First-principles data

Within r2SCAN meta-GGA, Al₂Ca₃P₄ in C2/c (at T = 600 K) is found to have a 3rd-order/2nd-order force ratio in percent for thermal displacements with classical statistics of 24, a percentage contribution of four-phonon processes to the scattering of heat-carrying phonons of 23 and a percent of lattice heat conduction due to interband phonon tunneling of 30.

AgAl₂CuSe₄ in I4̄2m (at T = 300 K) was studied in r2SCAN meta-GGA, where its 3rd-order/2nd-order force ratio in percent for thermal displacements with classical statistics equals 22, its percentage contribution of four-phonon processes to the scattering of heat-carrying phonons equals 22 and its percent of lattice heat conduction due to interband phonon tunneling equals 5.

MoSe₂Te₂W in P6̄m2 (at T = 600 K) was studied in r²SCAN+rVV10, where its 3rd-order/2nd-order force ratio in percent for thermal displacements with classical statistics equals 19, its percentage contribution of four-phonon processes to the scattering of heat-carrying phonons equals 6 and its percent of lattice heat conduction due to interband phonon tunneling equals 0.00.

Mg₂SSe in R3̄m (at T = 300 K) was studied in r2SCAN meta-GGA, where its 3rd-order/2nd-order force ratio in percent for thermal displacements with classical statistics equals 19, its percentage contribution of four-phonon processes to the scattering of heat-carrying phonons equals 12 and its percent of lattice heat conduction due to interband phonon tunneling equals 4.